DFT results

formula & symmetry & case & functional & remark & result \\
\hline
monoclinic samarium oxymolybdate (Sm$_2$MoO$_6$) & #15 & temperature: 600 K & r2SCAN & - & lattice thermal conductivity along the a axis 1.7 W/m-K; phonon thermal conductivity along b 1.6 W/m-K; κ$_L$,c 2.0 W/m-K \\
tetragonal AgAlSiO$_4$ & #82 & p-type carriers & r2SCAN + SOC & The holes are so heavy that they may hop rather than move in bands, which the calculation assumes & Seebeck coefficient at 300 K and a carrier concentration of 1e+18 cm⁻³ 792 μV K⁻¹; Seebeck coefficient at 300 K and a carrier concentration of 1e+19 cm⁻³ 594 μV K⁻¹; Seebeck coefficient at 300 K and a carrier concentration of 1e+20 cm⁻³ 396 μV K⁻¹; Seebeck coefficient at 300 K and a carrier concentration of 1e+21 cm⁻³ 205 μV K⁻¹ \\
Ba2CaUO6 & P21/c & - & r2SCAN & - & frequency of the highest polar LO mode 659 cm^-1 \\
NiCo(TeO3)2 & C2 & at 600 K & r2SCAN+U & - & phonon frequency below which 50% of the heat is carried for a grain size of 100 nm 52 cm^-1; phonon frequency below which 90% of the heat is carried for a grain size of 100 nm 318 cm^-1 \\